DFT results

hydroxylated α-cristobalite SiO2(101) (single silanols, 4.9 OH/nm²), band of the torsion of OH bonded to Si (mixed with the antisymmetric Ru-C stretch of C bonded to O and Ru; one mode per cell) at the reacting site after the step Ru(chd)(CO)3 → Ru(chd)(CO)2* + CO (chd = 1,3-cyclohexadiene), supercell cross-section 1.6 nm² | GGA-PBEsol (remark: not checked against measurements; the product may have lower forms) | IR intensity per cell with the field normal to the surface: 2.2 km/mol
amorphous InGaZnO4 with 6.9 OH per nm², band of the symmetric C-H stretch of CH3 bonded to Sn (3 modes per cell) at the reacting site before the step O-SnMe3* + H2O → O-SnMe2(OH)* + CH4 (earlier: SnMe4 binds at O-H and loses Me as CH4), 1.2 nm² cell | rev-vdW-DF2 (remark: not checked against measurements; one small patch, and a learned potential made the glass) | IR intensity per cell with the field normal to the surface: 8.9 km/mol
otherwise H-covered Si(111), band of the bend of SiH bonded to three Si (4 modes per cell) beside the reacting site before the step SiH2Cl2(g) → SiHCl2* + H* (at two neighbouring top atoms (bare Si and bare Si)), 1.2 nm² cell | rev-vdW-DF2 (remark: not checked against measurements) | IR intensity per cell with the field normal to the surface: 0.0 km/mol
hydroxylated α-Al2O3(0001), with 15.3 bridging OH per nm², band of the twist of CH2 bonded to C and Ru (mixed with the rock of CH3 bonded to C; rock of CH2 bonded to C and Ru; one mode per cell) at the reacting site after the step Ru(dmbd)(CO)3 → Ru(dmbd)(CO)2* + CO (dmbd = 2,3-dimethylbutadiene), 1.4 nm² cell | r2SCAN+rVV10 (remark: not checked against measurements; the product may have lower forms) | IR intensity per cell with the field normal to the surface: 1.5 km/mol
β-phase Si3N4 (0001) surface with areal densities of 6.0 NH2/nm² and 6.0 NH/nm², band of the N-H stretch of hydrogen-bonded NH2 bonded to Si (the higher in wavenumber of 2 such; one mode per cell) at the reacting site after the step N-Hf(NH2)(NMe2)2* + NH3 → N-Hf(NH2)2(NMe2)* + HNMe2 (earlier: Hf(NMe2)4 binds at N-H and loses NMe2 as HNMe2, then NH3 replaces the grafted group's NMe2 with NH2, releasing HNMe2), supercell cross-section 1.5 nm² | GGA-PBEsol (remark: not checked against measurements; another conformer than in r2SCAN+rVV10; the product may have lower forms; rough, from few k-points) | sum of the two in-plane components of the infrared intensity per cell: 360 km/mol